Computed values

We ran r²SCAN on O8SiSn2Zr [#35] and found that its harmonic mean of the directional hole effective masses is 1.713 m₀, its GH is 115.5 GPa, its E_Hill is 296.6 GPa, its Poisson's ratio from the Hill-averaged bulk and shear moduli is 0.284 and its polycrystalline longitudinal sound velocity is 7.982 km s⁻¹.
When Zn7Se2S4Te [Cm] is calculated with r²SCAN, the harmonic mean of the directional hole effective masses is 0.395 m₀, the highest zone-center phonon frequency of the computed cell is 325.6 cm⁻¹ and the ΔE_mix vs. Imm2 Zn7Se6Te and Imm2 Zn7S6Te is 5.245 meV/atom.
We ran r²SCAN on ScVO4 (scandium vanadate) [#13] (remark: doubtful) and found that its harmonic mean of the directional hole effective masses is 1.452 m₀.
When ClTeTl3 [#12] is calculated with r2SCAN+rVV10, the harmonic mean of the directional hole effective masses is 0.865 m₀.
We ran LDA on Al2Cu2SSe3 [#5] and found that its harmonic mean of the directional hole effective masses is 0.415 m₀.
We ran GGA-PBEsol on MgCd4ZnTe6 [P3m1] and found that its harmonic mean of the directional hole effective masses is 0.209 m₀, its GH is 14.05 GPa, its E_Hill is 37.84 GPa, its C11 is 60.24 GPa and its C12 is 33.10 GPa.
We ran TASK on CaLi2P2Sr [#164] and found that its harmonic mean of the directional hole effective masses is 0.367 m₀.
When OPb2S [#26] is calculated with TASK, the harmonic mean of the directional hole effective masses is 0.537 m₀.
When Lu2Zr2O7 [C2/m] is calculated with TASK, the harmonic mean of the directional hole effective masses is 2.212 m₀.
We ran GGA-PBEsol on As2Ga4InP3 [#44] and found that its harmonic mean of the directional hole effective masses is 0.139 m₀.
We ran TASK on Li2LuAlO4 [I-42m] (remark: doubtful) and found that its harmonic mean of the directional hole effective masses is 2.322 m₀.
When Ca2GeO4 (calcium orthogermanate) [#70] is calculated with GGA-PBEsol, the harmonic mean of the directional hole effective masses is 1.559 m₀, the GH is 43.06 GPa, the E_Hill is 112.7 GPa, the Poisson's ratio from the Hill-averaged bulk and shear moduli is 0.309 and the polycrystalline longitudinal sound velocity is 6.465 km s⁻¹.
When MgSr4Te5 [#166] is calculated with r²SCAN, the harmonic mean of the directional hole effective masses is 0.445 m₀.
We ran r²SCAN on AlAs3Ga2InSb [#8] and found that its harmonic mean of the directional hole effective masses is 0.114 m₀, its highest zone-center phonon frequency of the computed cell is 354.7 cm⁻¹ and its ΔE_mix vs. Fmm2 Ga2Al2As3Sb and Fmm2 Ga2In2As3Sb is -1.010 meV/atom.
When O6Pd2RaSr [#156] is calculated with r²SCAN (remark: doubtful), the harmonic mean of the directional hole effective masses is 2.926 m₀.
When AgBGeO4 [#82] is calculated with r²SCAN (remark: doubtful), the harmonic mean of the directional hole effective masses is 2.163 m₀.
When AsCdF6Rb [#149] is calculated with GGA-PBEsol (remark: doubtful), the harmonic mean of the directional hole effective masses is 6.097 m₀.
We ran GGA-PBEsol on BaIn2PbO6 [R-3] (remark: doubtful) and found that its harmonic mean of the directional hole effective masses is 1.858 m₀.
When Gd2Si2O7 [C2/m] is calculated with HSE (remark: doubtful), the harmonic mean of the directional hole effective masses is 2.272 m₀.
When IrKSe2 [#160] is calculated with mBEEF, the harmonic mean of the directional hole effective masses is 0.954 m₀.
When Mg2PbSb4Si [#82] is calculated with TASK, the harmonic mean of the directional hole effective masses is 0.198 m₀.
When Br3CdClK2 [#8] is calculated with GGA-PBEsol (remark: doubtful), the harmonic mean of the directional hole effective masses is 1.224 m₀.
When Co2GeNbSiTa [#82] is calculated with WC (remark: doubtful), the harmonic mean of the directional hole effective masses is 0.604 m₀.
When CdCsF6Sc [#149] is calculated with GGA-PBEsol (remark: doubtful), the harmonic mean of the directional hole effective masses is 6.706 m₀.